CuCd2GaTe4 (I-42m), neutral Cu vacancy | r2SCAN+rVV10 | change in net spin moment caused by a single vacancy: 0.00 μ_B